Q: What does PBEsol give for Hf2ZrSiO8 in Amm2?
A: The E_f is -3.14 eV per atom.